Computed values

With ωB97M-V//ωB97X-D3(BJ), we obtain for the gas-phase reaction Hf(MeCp)2(CH3)2 + cyclo[OSiH2OSiH2OSiH2] → Hf(OSiH2OSiH2OSiH2CH3)(MeCp)2(CH3) (second reactant: a molecular model of a siloxane ring of three Si; surface modeled: silica) (remark: not checked against measurements) an activation enthalpy at 298 K (from separated reactants, singlet path) of 64.7 kJ/mol. Calculations on the gas-phase dissociative ionization e⁻ + ZrCpMe → ZrCp⁺ + CH3 + 2 e⁻ with r2SCAN-D4//ωB97X-D3(BJ) (remark: not checked against measurements) yield a thermochemical threshold energy at 0 K of 8.33 eV. With PBEsol ΔSCF on r2SCAN+rVV10 geometries, we obtain for a Hf atom (in C4H12HfN2; bonded to 2 N, and to 4 O of the surface) of the adsorbed product of the step O-H* + O-Hf(NMe2)3* → (O)2Hf(NMe2)2* + HNMe2 (earlier: Hf(NMe2)4 binds at O-H and loses NMe2 as HNMe2) on OH-terminated m-HfO2(-111) (terminal OH: 2.3 nm⁻², bridging OH: 2.3 nm⁻²) (θ = 0.76 nm⁻²) (remark: not checked against measurements; the product may have lower forms; less sure for a transition metal in a compound) a core-level Hf 4f7/2 binding-energy shift (relative to Hf bonded to 4 N in gaseous Hf(NMe2)4) of 0.12 eV. Calculations on one N2 molecule in amorphous SiO2 with one OH group per six Si atoms (Si36O75H6 model) with r2SCAN on r2SCAN+rVV10 geometries (remark: not checked against measurements; the glass is a bond-switching model) yield a solution energy at the lowest site (from the free gas, negative if bound, median over 5 cells) of -0.08 eV.